Calculations on the gas-phase reaction CH2NH → CHNH + H with RPBE//PBE0-D3(BJ) (remark: not checked against measurements) yield a ΔH_rxn at 298 K of 372.0 kJ/mol.
With CCSD(T)//PBE0-D3(BJ), we obtain for the gas-phase reaction WOI4 → WI4 + O (remark: not checked against measurements) a ΔH_rxn at 298 K of 547.4 kJ/mol.
With CCSD(T)//PBE0-D3(BJ), we obtain for the gas-phase reaction Ru(EtCp)(dmpd) + H2 → Ru(dmpd)H + EtCpH (dmpd: 2,4-dimethylpentadienyl) (remark: not checked against measurements) a heat of reaction at 298 K (ΔH, negative if exothermic) of 315.7 kJ/mol.
With PBE0-D3(BJ), we obtain for the gas-phase reaction GaMe2(OtBu) → GaMe2(OH) + Me2C=CH2 (remark: not checked against measurements) a heat of reaction at 298 K (ΔH, negative if exothermic) of 60.9 kJ/mol and a ΔrS(298 K, 1 bar) of 184 J/(mol K).
With ωB97M-V//ωB97X-D3(BJ), we obtain for SiF4 + SiH2Cl2 → SiClF3 + SiH2ClF (gas-phase ligand exchange) (remark: not checked against measurements) a heat of reaction ΔH at 298 K of 9.0 kJ/mol, a ΔGr at 1 bar and 100 °C of 2.5 kJ/mol, a ΔGr at 1 bar and 200 °C of 0.8 kJ/mol, a ΔGr at 1 bar and 300 °C of -1.0 kJ/mol and a ΔGr at 1 bar and 400 °C of -2.7 kJ/mol.
Calculations on the gas-phase protolysis Cu(iPr-amd) + CH3OH → Cu(CH3O) + HiPr-amd (HiPr-amd: N,N'-diisopropylacetamidine, iPr-amd: N,N'-diisopropylacetamidinate) with ωB97M-V//ωB97X-D3(BJ) (remark: this method missed its lab check on transition metals' reaction enthalpies) yield a heat of reaction ΔH at 298 K of 59.5 kJ/mol, a ΔGr at 1 bar and 100 °C of 54.0 kJ/mol, a ΔGr at 1 bar and 200 °C of 52.3 kJ/mol, a ΔGr at 1 bar and 300 °C of 50.6 kJ/mol and a ΔGr at 1 bar and 400 °C of 48.8 kJ/mol.
With CCSD(T)//ωB97X-D3(BJ), we obtain for MoO2I2 + BH3 → MoH(O)2I + BH2I (gas-phase ligand exchange) (remark: not checked against measurements) a heat of reaction ΔH at 298 K of 63.9 kJ/mol.
With r2SCAN-D4//ωB97X-D3(BJ), we obtain for the gas-phase reaction MoO2Br2 + SiH3OH → MoO2(OSiH3)Br + HBr (second reactant: a molecular model of a lone silanol, in its smallest model; surface modeled: silica) (remark: not checked against measurements) a heat of reaction ΔH at 298 K of 4.0 kJ/mol.
Calculations on the gas-phase abstraction Ir(acac)(CO)2 + Cl → Ir(CH3C(O)CHC(CH2)O)(CO)2 + HCl (acac: acetylacetonate) with r2SCAN-D4//ωB97X-D3(BJ) (remark: the same calculation in ωB97M-V missed its lab check on transition metals' reaction enthalpies) yield a heat of reaction ΔH at 298 K of -57.5 kJ/mol.
Calculations on the gas-phase reaction Rh(tfac)3 + H2 → RhH(tfac)2 + Htfac (tfac: trifluoroacetylacetonato) with ωB97M(2)//PBE0-D3(BJ) (remark: not checked against measurements) yield a heat of reaction at 298 K (ΔH, negative if exothermic) of 83.3 kJ/mol.
With CCSD(T)//ωB97X-D3(BJ), we obtain for the protolytic cleavage of a ligand from AlCl3 by (CH3)3CNH2 yielding Al((CH3)3CNH)Cl2 and HCl in the gas phase a heat of reaction ΔH at 298 K of 51.8 kJ/mol.
With CCSD(T)//PBE0-D3(BJ), we obtain for the gas-phase reaction RuO3 → RuO2 + O (remark: not checked against measurements) a ΔH_rxn at 298 K of 438.5 kJ/mol.
Calculations on the gas-phase reaction GeCl4 + N2H4 → GeCl3NHNH2 + HCl with r2SCAN-D4//ωB97X-D3(BJ) yield a heat of reaction ΔH at 298 K of 31.2 kJ/mol.
With r2SCAN-D4//ωB97X-D3(BJ), we obtain for the gas-phase reaction CH3C(O)OH + Si(CH3)(OSiH3)3 → CH4 + Si(OSiH3)3(OC(O)(CH3)) (second reactant: a molecular model of a methyl; surface modeled: a low-k organosilicate) (remark: not checked against measurements) a heat of reaction ΔH at 298 K of -109.7 kJ/mol.
Calculations on the gas-phase reaction CH2CHCHCHCCH → CH2CHCHCCCH + H with RPBE//PBE0-D3(BJ) (remark: not checked against measurements) yield a ΔH_rxn at 298 K of 375.3 kJ/mol.
With PBE0-D3(BJ), we obtain for the gas-phase reaction Ir(Me-amd)(CO)2 + NH3 → Ir(NH2)(CO)2 + HMe-amd (Me-amd: N,N'-dimethylacetamidinato) (remark: not checked against measurements) a heat of reaction at 298 K (ΔH, negative if exothermic) of 117.1 kJ/mol and a ΔrS(298 K, 1 bar) of 26 J/(mol K).
With PBE0-D3(BJ), we obtain for the gas-phase reaction GaEt3 + H2S → GaEt2(SH) + C2H6 (remark: not checked against measurements) a heat of reaction at 298 K (ΔH, negative if exothermic) of -127.0 kJ/mol and a ΔrS(298 K, 1 bar) of -4 J/(mol K).
Calculations on the gas-phase reaction Ru(EtCp)(dmpd) + HF → Ru(dmpd)F + EtCpH (dmpd: 2,4-dimethylpentadienyl) with r2SCAN-D4//PBE0-D3(BJ) (remark: not checked against measurements) yield a heat of reaction at 298 K (ΔH, negative if exothermic) of 183.5 kJ/mol.
Calculations on the gas-phase reaction MoF5 → MoF4 + F with r2SCAN+rVV10//PBE0-D3(BJ) yield a ΔH_rxn at 298 K of 430.8 kJ/mol.
Calculations on the gas-phase reaction CH3N(CH3)CH2C(CH3)O → CH3N(CH2)CH3 + CH3CO with optB88-vdW//PBE0-D3(BJ) (remark: not checked against measurements) yield a ΔH_rxn at 298 K of 283.1 kJ/mol.
With ωB97M-V//PBE0-D3(BJ), we obtain for the gas-phase reaction SiCl2(CH3)2 → SiCl(CH2)(CH3) + HCl (remark: not checked against measurements) a ΔH_rxn at 298 K of 333.2 kJ/mol.
Calculations on the gas-phase abstraction ZrF4 + SiH3 → ZrF3 + SiH3F with CCSD(T)//ωB97X-D3(BJ) (remark: the same calculation in ωB97M-V missed its lab check on transition metals' reaction enthalpies) yield a heat of reaction ΔH at 298 K of 25.5 kJ/mol.
Calculations on the gas-phase reaction ScCl3 → ScCl2 + Cl with ωB97M(2)//PBE0-D3(BJ) (remark: not checked against measurements) yield a ΔH_rxn at 298 K of 494.6 kJ/mol.
With r2SCAN-D4//PBE0-D3(BJ), we obtain for the gas-phase reaction BiH3 → BiH + H2 (remark: not checked against measurements; spin-orbit coupling is treated only roughly) a heat of reaction at 298 K (ΔH, negative if exothermic) of 13.6 kJ/mol.
Calculations on the gas-phase reaction Ge(iPr)4 → GeH(iPr)3 + propene with ωB97M(2)//PBE0-D3(BJ) (remark: not checked against measurements) yield a heat of reaction at 298 K (ΔH, negative if exothermic) of 97.5 kJ/mol.
With ωB97M-V//PBE0-D3(BJ), we obtain for the gas-phase reaction WOCl4 + NH3 → WOCl3(NH2) + HCl (remark: not checked against measurements) a heat of reaction at 298 K (ΔH, negative if exothermic) of 20.3 kJ/mol, a Gibbs free energy of reaction at 298 K and 1 bar of 17 kJ/mol, a Gibbs free energy of reaction at 500 K and 1 bar of 14 kJ/mol and a Gibbs free energy of reaction at 700 K and 1 bar of 12 kJ/mol.
With r2SCAN-D4//PBE0-D3(BJ), we obtain for the gas-phase reaction SeH(vinyl) → SeH2 + C2H2 (remark: not checked against measurements) a heat of reaction at 298 K (ΔH, negative if exothermic) of 150.4 kJ/mol.
With ωB97M(2)//PBE0-D3(BJ), we obtain for the gas-phase reaction GeMe4 + H2S → GeMe3(SH) + CH4 (remark: not checked against measurements) a heat of reaction at 298 K (ΔH, negative if exothermic) of -69.7 kJ/mol.
Calculations on the gas-phase reaction HfEt4 + H2S → HfEt3(SH) + C2H6 with PBE0-D3(BJ) (remark: not checked against measurements) yield a heat of reaction at 298 K (ΔH, negative if exothermic) of -152.5 kJ/mol and a ΔrS(298 K, 1 bar) of -2 J/(mol K).
Calculations on the gas-phase reaction Ir(MeCp)(chd) + H2 → IrH(chd) + MeCpH (chd: 1,3-cyclohexadiene) with ωB97M(2)//PBE0-D3(BJ) (remark: not checked against measurements) yield a heat of reaction at 298 K (ΔH, negative if exothermic) of 277.5 kJ/mol.
With PW6B95-D3(BJ)//ωB97X-D3(BJ), we obtain for the gas-phase abstraction Cu(iPr-amd) + OH → Cu(CH3CH(CH2)NC(CH3)NCH(CH3)CH3) + H2O (iPr-amd: N,N'-diisopropylacetamidinate) (remark: the same calculation in ωB97M-V missed its lab check on transition metals' reaction enthalpies) a heat of reaction ΔH at 298 K of -101.6 kJ/mol.
With RPBE//PBE0-D3(BJ), we obtain for the gas-phase reaction Al(iPr-amd)(C2H5)2 → Al(iPr-amd)(C2H5) + C2H5 (iPr-amd: N,N'-diisopropylacetamidinate) (remark: not checked against measurements) a ΔH_rxn at 298 K of 274.8 kJ/mol.